Computed values

formula & symmetry & theory & bulk modulus [GPa] \\
\hline
Ru$_{4}$Mn$_{8}$Si$_{3}$Ge & P$\bar{4}$3m & SevenNet-l3i5 (machine-learned potential) & 219 \\
CoNiB2 & Amm2 & GGA-PBE & 278 \\